First-principles data

Task: estimate the HISS result for In on As's site near the interface of HfO2 on In-terminated InAs(001) (8.2 Å into the InAs from interface 1, the upper cation-terminated (001) face of InAs against HfO2, at a site bonded to 4 In, Fermi level at the VBM of InAs, against tetragonal In and grey As) (remark: one site in one model; includes a wider rearrangement of the stack; a hybrid's energy for a metal is a doubtful reference; not checked against measurements).
Answer: E^f (q = +3) 2.56 eV

Task: estimate the HSE06 result for the Al-vacancy pair (Al_Si–v_O) in zircon-type ZrSiO4 (ground-state configuration in each charge state) (remark: the supercell may bias an open shell's anisotropy; not checked against measurements).
Answer: biaxial strain coefficient of the formation energy ((001) plane, tensile strain positive) in charge state +2, Fermi energy at the valence-band maximum -89 meV/%, strain derivative of the defect formation energy for uniaxial stress along [100] (tensile strain positive), charge state +2, E_F at the VBM, minimum over defect orientations -64 meV/% and max. dE_f/dε over orientations (uniaxial stress ∥ [100], tensile ε > 0, q = +2, E_F = E_VBM) -22 meV/%

Q: What does HSE06 give for Sb on Si's site next to Se on Si's site in diamond cubic Si (space group Fd-3m) (charge 0, spin 1/2, about C3v symmetry, nucleus: Si with 4 Si at 2.35 to 2.36 Å, 3.86 Å from the atom with the most spin, mean of 3 alike) (remark: probably depends on the cell's size)?
A: The integrated spin magnetization in the atom's Voronoi volume is 0.011 electrons, the spin-up minus spin-down s occupation in the atom's PAW sphere is 0.002 electrons and the p-projected spin magnetization within the atom's PAW sphere is 0.001 electrons.

Task: estimate the HSE06 on r2SCAN geometries result for an O atom (bonded to 1 In and 2 Ga at 1.85 to 2.26 Å) in amorphous indium gallium oxide with an atomic In:Ga ratio of 2:1 (no defects, quench #3) (remark: such values missed their lab check; a learned potential made the glass).
Answer: C_Q (e²qQ/h) of ¹⁷O 3.16 MHz

Task: estimate the HSE06 ΔSCF on r2SCAN geometries result for the C-C pair (C_B–C_N) in h-boron nitride (space group P63/mmc) (at the measured lattice, charge 0, atom: C with 1 C at 1.37 Å and 2 N at 1.41 Å, part of the defect) (remark: such values missed their lab check).
Answer: C 1s core-level shift with respect to C_N in the -1 charge state 7.35 eV

Task: estimate the PBE0-D3(BJ)/SMD//B3LYP-D4 result for SiGe cluster model Ge(SiH3)3-H undergoing Ge-H oxidation by aqueous ClO⁻ (oxidation in a single elementary step, 1 molar etchant, 3 more waters included explicitly) (remark: this method missed its lab check; B3LYP-D4 and ωB97M-V disagree, so the saddle may be misplaced; only the oxidant's O transfer was searched, and its Cl transfer may be much faster; ωB97M-V's barriers for Ge and SiGe are far above those from measured etch rates).
Answer: Gibbs free energy of activation ΔG‡ at 25 °C for the greatest climb from the reactants or any previously reached minimum 87.7 kJ/mol and log10 of the per-bond transition state theory rate in s⁻¹ at 25 °C in 1 M etchant -2.6

Task: estimate the HSE06 result for a substitutional Hg impurity at the Sn site (Hg_Sn) in tetragonal rutile tin dioxide (net spin moment: 1 μB for charge -1, 0 μB for charge -2) (remark: such values missed their lab check).
Answer: PL band width W(0 K) for hole capture by the -2 state 0.44 eV

Q: What does rev-vdW-DF2 give for Pt-for-P substitution in suspended monolayer black phosphorus (remark: depends on the cell's size; the same atoms are lower as another defect; not checked against measurements)?
A: The formation energy when neutral (from fcc Pt and black P) is 0.79 eV and the formation energy of the neutral defect, with P referenced to the monolayer and other species to their elemental phases is 0.89 eV.